gaseous IrF(CO)3⁻, doublet, anion of: tricarbonylfluoroiridium | ωB97X-D3(BJ) | zero-point energy: 0.710 eV | lowest harmonic wavenumber: 46 cm-1 | highest harmonic wavenumber: 2091 cm-1
C impurity in the Σ27 (115)/[1-10] symmetrical tilt grain boundary of fcc Cu, lowest-energy interstitial site, one solute atom per 1.00 nm² | r²SCAN (remark: this method missed its lab check) | segregation energy from an interstitial site in bulk Cu (negative if bound): -0.55 eV
Si(110) with a monolayer of H (one on each outermost Si atom), etch step H2O2(g) → H2O (near the surface, with no covalent bond to it) + O (on the site's own Si and its neighbour Si), with the surface's Si-Si parted (the first reaction of H2O2 near the Si-Si back bond of (*Si)(*SiH)2Si(OH)), 1.25 nm² supercell | HSE06-D3(BJ)//r2SCAN+rVV10 (remark: r2SCAN+rVV10 missed its lab check on barriers; another bond may react more easily) | activation barrier (from the adsorbed state): 1.12 eV | transition-state energy (relative to the separated reactants): 0.77 eV | reverse barrier: 5.90 eV
Al atom adsorbed on Lu-terminated C15-Al2Lu(100), bulk-truncated surface, most stable termination | PBEsol + transition-state theory with r2SCAN vibrations (remark: the same calculation in r2SCAN missed its lab check on pure metals' adatoms; this ideal face wouldn't be stable in equilibrium) | log10 of the defect's own diffusion coefficient in cm²/s at 300 °C (along the faster of two perpendicular surface axes): -9.1 | log10 of the surface mass-transport diffusivity δD in cm³/s at 100 °C (along the faster of two perpendicular surface axes, stoichiometric crystal): -24.0 | log10 of the surface mass-transport diffusivity δD in cm³/s at 300 °C (along the faster of two perpendicular surface axes, stoichiometric crystal): -18.8 | log10 of the surface mass-transport diffusivity δD in cm³/s at 400 °C (along the faster of two perpendicular surface axes, stoichiometric crystal): -17.4